{"compound": "amorphous InGaZnO4 cooled from the melt at 3 K/ps", "system": "O atom (bonded to 2 In and 1 Zn; 3.66 Å from the defect) at an O vacancy holding one H (charge -1; as H on metal; the missing O was bonded to 2 In and 1 Zn; nearest metals In at 1.8 Å, In at 1.8 Å, Zn at 2.0 Å, Ga at 3.0 Å and Ga at 3.4 Å)", "method": "LAK on r2SCAN geometries", "remark": "such values missed their lab check; a learned potential made the glass; metals trap two of the electrons, and in HSE06 such forms are almost never as stable as charge +1", "C_Q (e²qQ/h) of ¹⁷O [MHz]": 4.32}
{"compound": "amorphous form of Ga2O3", "system": "O atom (bonded to 3 Ga; 2.79 Å from the defect) at interstitial H (charge -1; as a hydroxyl; nearest metals Ga at 2.4 Å, Ga at 2.6 Å, Ga at 2.7 Å, Ga at 2.8 Å and Ga at 2.9 Å)", "method": "HSE06 on r2SCAN geometries", "remark": "such values missed their lab check; a learned potential made the glass; metals trap two of the electrons, and in HSE06 such forms are almost never as stable as charge +1; includes a lasting rearrangement of the glass", "C_Q (e²qQ/h) of ¹⁷O [MHz]": 4.91}
{"compound": "a-InGaZnO (In:Ga:Zn = 3:2:1)", "system": "O atom (bonded to 1 In and 2 Ga; 2.62 Å from the defect) at an O vacancy (charge +2; the missing O was bonded to 3 In and 1 Ga; nearest metals Ga at 2.1 Å, In at 2.3 Å, In at 2.4 Å, In at 2.8 Å and Zn at 2.9 Å)", "method": "r2SCAN meta-GGA", "remark": "such values missed their lab check; a learned potential made the glass; includes a lasting rearrangement of the glass", "C_Q (e²qQ/h) of ¹⁷O [MHz]": 4.68, "EFG asymmetry parameter η": 0.85}
{"compound": "amorphous In-Ga-Zn oxide (In:Ga:Zn = 10:1:1)", "system": "O atom (bonded to 4 In; 3.90 Å from the defect) at interstitial H (charge +1; as a hydroxyl; nearest metals Ga at 2.4 Å, In at 2.6 Å, In at 2.9 Å, In at 3.1 Å and In at 3.3 Å)", "method": "HSE06 on r2SCAN geometries", "remark": "such values missed their lab check; a learned potential made the glass; includes a lasting rearrangement of the glass", "C_Q (e²qQ/h) of ¹⁷O [MHz]": 2.08}
{"compound": "a-InGaZnO (In:Ga:Zn = 1:3:2)", "system": "O atom (bonded to 1 In and 2 Ga; 2.62 Å from the defect) at an O vacancy holding two H (charge 0; as two H on metals; the missing O was bonded to 1 Ga and 3 Zn; nearest metals Ga at 1.8 Å, Zn at 2.0 Å, Zn at 2.2 Å, Zn at 2.2 Å and Ga at 3.0 Å)", "method": "LAK on r2SCAN geometries", "remark": "such values missed their lab check; a learned potential made the glass; the sign means little, as η is near 1", "C_Q (e²qQ/h) of ¹⁷O [MHz]": -4.51}
{"compound": "a-InGaZnO (In:Ga:Zn = 2:1:1)", "system": "O atom (bonded to 2 In and 1 Ga; 3.19 Å from the defect) at an O vacancy (charge +2; the missing O was bonded to 2 In, 1 Ga and 1 Zn; nearest metals Zn at 2.2 Å, Ga at 2.4 Å, In at 2.4 Å, In at 2.6 Å and Zn at 3.5 Å)", "method": "r2SCAN meta-GGA", "remark": "such values missed their lab check; a learned potential made the glass", "C_Q (e²qQ/h) of ¹⁷O [MHz]": 5.19, "EFG asymmetry parameter η": 0.42}
{"compound": "a-InGaZnO (In:Ga:Zn = 2:2:1)", "system": "O atom (bonded to 1 In and 2 Ga; 2.78 Å from the defect) at interstitial H (charge -1; as a hydroxyl; nearest metals Zn at 2.5 Å, Ga at 2.5 Å, In at 2.8 Å, Zn at 2.8 Å and In at 3.0 Å)", "method": "HSE06 on r2SCAN geometries", "remark": "such values missed their lab check; a learned potential made the glass; metals trap two of the electrons, and in HSE06 such forms are almost never as stable as charge +1", "C_Q (e²qQ/h) of ¹⁷O [MHz]": 5.74}
{"compound": "a-InGaZnO (In:Ga:Zn = 1:2:1)", "system": "O atom (bonded to 3 In and 1 Zn at 2.10 to 2.20 Å), quenched structure 3, no defects", "method": "LAK on r2SCAN geometries", "remark": "such values missed their lab check; a learned potential made the glass", "C_Q (e²qQ/h) of ¹⁷O [MHz]": -2.72}